Calculated properties

compound & symmetry & system & method & remark & result \\
\hline
CdSSeZn & Cm & pressurized to 1 GPa & DFT-PBEsol & doubtful & mean electronic relative permittivity 6.791; long-wavelength refractive index (mean over directions) 2.606 \\
AlAs5GaInSb2 & Cm & - & DFT (r2SCAN) & doubtful & mean electronic relative permittivity 17.84; long-wavelength refractive index (mean over directions) 4.224 \\
Al2Cu2STe3 & C2 & - & DFT (LDA) & doubtful & mean electronic relative permittivity 9.513; long-wavelength refractive index (mean over directions) 3.084 \\
CdLiO2Rb & C2/m & +3% (001) biaxial strain, out-of-plane dimension fixed & DFT-PBEsol & doubtful & mean electronic relative permittivity 3.963; long-wavelength refractive index (mean over directions) 1.991 \\
bismuth orthoniobate & Cmc21 & ε_[010] = +0.75%, uniaxial & r2SCAN+D3(BJ) & - & mean electronic relative permittivity 5.881; long-wavelength refractive index (mean over directions) 2.425 \\
NaAgGa2S2Te2 & C2 & - & DFT-PBEsol & doubtful & mean electronic relative permittivity 7.853; long-wavelength refractive index (mean over directions) 2.802 \\
CsLiSnBr2Cl4 & C2 & - & DFT-PBEsol & - & mean electronic relative permittivity 2.884; long-wavelength refractive index (mean over directions) 1.698 \\
AuClI2Na4 & P2/m & - & DFT-PBEsol & - & mean electronic relative permittivity 3.906; long-wavelength refractive index (mean over directions) 1.976 \\
HgPb3STe3 & Pm & - & DFT-PBEsol & doubtful & mean electronic relative permittivity 14.31; long-wavelength refractive index (mean over directions) 3.782 \\
ilmenite magnesium metastannate & - & - & DFT-PBEsol & - & mean electronic relative permittivity 3.934; long-wavelength refractive index (mean over directions) 1.984; birefringence (extraordinary less ordinary index) -0.098 \\
MgIn2Se4 & Fd-3m & - & r2SCAN+D3(BJ) & - & mean electronic relative permittivity 6.837; long-wavelength refractive index (mean over directions) 2.615; birefringence (extraordinary less ordinary index) 0.000 \\
Br6SnZn & R-3 & - & DFT-PBEsol & doubtful & mean electronic relative permittivity 6.408; long-wavelength refractive index (mean over directions) 2.531 \\